Calculated properties

With HSEsol, we obtain for RbLiMgSe2 (I-4m2) a formation energy of -1.43 eV per atom.

With r2SCAN, we obtain for NaSiH2 (P-3m1) a formation energy of -0.07 eV per atom.

Calculations on VRuAs (vanadium ruthenium arsenide) (Pnma) with PBE yield a formation energy of -0.32 eV per atom.

Calculations on cubic spinel CdCr2O4 with r2SCAN yield a formation energy of -2.13 eV per atom.

Calculations on CsRu2P2 (cesium ruthenium phosphide) (I4/mmm) with PBE yield a formation energy of -0.64 eV per atom.

Calculations on Ag6V2F9 (silver vanadium fluoride) (P3) with r2SCAN+rVV10 yield a formation energy of -1.98 eV per atom.

Calculations on K2NiC2 (potassium nickel carbide) (P-3m1) with r2SCAN+rVV10 yield a formation energy of 0.08 eV per atom.

Calculations on LuP3O9 (R32) with r2SCAN yield a formation energy of -2.70 eV per atom.

With r2SCAN+rVV10, we obtain for KTl4CuS3 (potassium thallium copper sulfide) (Cm) a formation energy of -0.48 eV per atom.

Calculations on Si2O(SO4)3 (P63/m) with r2SCAN yield a formation energy of -1.74 eV per atom.

In the lab, NaF (Fm-3m) shows a formation enthalpy of -574 kJ/mol (298 K). With HSE06, we obtain for B2 NaF a formation energy of -2.65 eV per atom.

With PBE, we obtain for Si4H (P2/m) a formation energy of 0.04 eV per atom.

Calculations on TlCuZnSe2 (I-4m2) with r2SCAN yield a formation energy of -0.49 eV per atom.

With r2SCAN, we obtain for EuPd3B (Pm-3m) a formation energy of -0.52 eV per atom.

Calculations on Pr3Cr4Si6C2 (Cmmm) with PBE yield a formation energy of -0.45 eV per atom.

Calculations on Cs4PdTe2 (cesium palladium telluride) (R-3m) with r2SCAN+rVV10 yield a formation energy of -0.99 eV per atom.